First-principles data

According to ωB97X-D3(BJ), the exchange reaction SiH2I2(g) + SiH(CH3)3(g) → SiH3I(g) + SiI(CH3)3(g) has a r_Si–H (new bond in product 1) of 1.48 Å, a Si-H Mayer BO (bond formed, product 1) of 0.95, a Hirshfeld charge of Si in the first product of 0.28 e, a length of the newly formed Si–I bond in the second product of 2.45 Å, a Si–I Mayer bond order in the second product (new bond) of 1.06 and a Hirshfeld charge on Si in the second product of 0.35 e. At the B3LYP-D4/C-PCM level, the intermediate in the aqueous cleavage of the Si-H bond of Si(SiH3)(OH)2-H (a cluster model of silicon) by F⁻ with NH4⁺ (3 further explicit waters, etchant at 1 mol/L, its parts already together, associative path; at this point: adduct) shows a Si–H(leaving group) distance of 1.488 Å, a new Si–F bond length of 1.859 Å and an angle between the newly formed bond and the leaving-group bond of 87 °. According to ωB97X-D3(BJ), the gas-phase oxidative addition Rh(MeCp) + SiHCl3 → RhH(SiCl3)(MeCp) (remark: an atom bridges the metal and another atom in the product) has a d(Si–H) of the broken bond in the product of 2.27 Å, a residual Si···H Mayer bond order in the product after cleavage of that bond of 0.15, a r_Rh–Si (new bond, product geometry) of 2.18 Å, a BO_Mayer(Rh–Si) of the new bond in the product of 0.98, a r_Rh–H (new bond, product geometry) of 1.56 Å and a BO_Mayer(Rh–H) of the new bond in the product of 0.77. At the B3LYP-D4/C-PCM level, the intermediate in the aqueous oxidation of the Si-H bond of Si(OSiH3)2(SiH3)-H (a cluster model of silicon's native oxide) by H2SO5 (3 further explicit waters, etchant at 1 mol/L, its parts already together, multistep oxidation; at this point: adduct) (remark: a structure keeps a stray imaginary mode) shows a Si–H(leaving group) distance of 1.470 Å. According to B3LYP-D4/C-PCM, the intermediate in the aqueous oxidation of the Si-H bond of SiH(GeH3)2-H (a cluster model of SiGe) by ClO⁻ (3 further explicit waters, etchant at 1 mol/L, multistep oxidation; at this point: adduct) has a Si–H(leaving group) distance of 1.490 Å, a new Si–O bond length of 1.935 Å and an angle between the newly formed bond and the leaving-group bond of 90 °. According to B3LYP-D4/C-PCM, the intermediate in the aqueous oxidation of the Si-H bond of SiH2(NH2)-H (a cluster model of hydrogen-rich nitride or polysilazane) by H2O2 (3 further explicit waters, etchant at 1 mol/L, multistep oxidation; at this point: adduct) has a Si–H(leaving group) distance of 1.483 Å, a new Si–O bond length of 1.795 Å and an angle between the newly formed bond and the leaving-group bond of 96 °. At the B3LYP-D4/C-PCM level, the second intermediate in the aqueous cleavage of the Si-H bond of Si(SiH3)F2-H (a cluster model of silicon) by HF2⁻ with NH4⁺ (3 further explicit waters, etchant at 1 mol/L, its parts already together, associative path; at this point: adduct) shows a Si–H(leaving group) distance of 1.498 Å. According to B3LYP-D4/C-PCM, the first transition state in the aqueous cleavage of the Si-H bond of Si-H on the dimer of a nine-atom cage cut from Si(100) and capped with H (a cluster model of silicon) by NH2O⁻ (3 further explicit waters, etchant at 1 mol/L, associative path; at this point: Si-O forms) has a Si–H(leaving group) distance of 1.487 Å, an imag. freq. (abs. value) of 60 cm-1, a bond-forming Si–O distance of 2.483 Å and an angle between the incoming and leaving groups at the reaction center of 78 °. According to B3LYP-D4/C-PCM, the second transition state in the aqueous cleavage of the Si-H bond of SiH(NH2)2-H (a cluster model of hydrogen-rich nitride or polysilazane) by F⁻ (3 further explicit waters, etchant at 1 mol/L, associative path; at this point: Si-F forms) has a Si–H(leaving group) distance of 1.489 Å, an imag. freq. (abs. value) of 133 cm-1, a bond-forming Si–F distance of 2.372 Å and an angle between the incoming and leaving groups at the reaction center of 76 °. At the B3LYP-D4/C-PCM level, the intermediate in the aqueous cleavage of the Si-H bond of Si(SiH3)2(OH)-H (a cluster model of silicon) by HF2⁻ with NH4⁺ (3 further explicit waters, etchant at 1 mol/L, its parts already together, associative path; at this point: adduct) shows a Si–H(leaving group) distance of 1.483 Å, a new Si–F bond length of 1.823 Å and an angle between the newly formed bond and the leaving-group bond of 89 °. At the ωB97X-D3(BJ) level, the gas-phase TS for protolytic formation of SiHI2OC(CH3)(O) from SiH2I2 and CH3C(O)OH with release of H2 (on the S = 0 spin surface) shows a length of the Si-H bond being cleaved of 1.66 Å, a Mayer bond order for the Si-H bond being cleaved of 0.48, a length of the H-O bond being cleaved of 1.22 Å, a Mayer bond order for the H-O bond being cleaved of 0.43, a r(Si–O) for the bond being formed of 1.77 Å and a Mayer bond order between the bond-forming Si and O atoms of 0.89. According to B3LYP-D4/C-PCM, the first intermediate in the aqueous oxidation of the Si-H bond of SiH(NH2)2-H (a cluster model of hydrogen-rich nitride or polysilazane) by HO2⁻ (3 further explicit waters, etchant at 1 mol/L, multistep oxidation; at this point: adduct) has a Si–H(leaving group) distance of 1.508 Å, a new Si–O bond length of 1.814 Å and an angle between the newly formed bond and the leaving-group bond of 91 °. According to B3LYP-D4/C-PCM, the second transition state in the aqueous oxidation of the Si-H bond of SiH3-H by H2O2 with NH3 (3 further explicit waters, etchant at 1 mol/L, its parts already together, multistep oxidation; at this point: H-O forms, Si-H breaks, O-O breaks and H transfer) has a Si–H(leaving group) distance of 1.616 Å and an imag. freq. (abs. value) of 651 cm-1. According to ωB97X-D3(BJ), the homogeneous gas reaction in which RuCl2(CO)2 oxidatively adds SiH2Cl2 to afford RuH(SiHCl2)Cl2(CO)2 (remark: a species has a lower, rearranged form; a species has a lower isomer) has a d(Si–H) of the broken bond in the product of 3.59 Å, a residual Si···H Mayer bond order in the product after cleavage of that bond of 0.00, a r_Ru–Si (new bond, product geometry) of 2.38 Å, a BO_Mayer(Ru–Si) of the new bond in the product of 0.84, a r_Ru–H (new bond, product geometry) of 1.57 Å and a BO_Mayer(Ru–H) of the new bond in the product of 0.81.